Calculated properties

## tetragonal Tl2TeCl4IBr [I4, tetragonal]
GGA-PBEsol results
theoretical band gap: 2.04 eV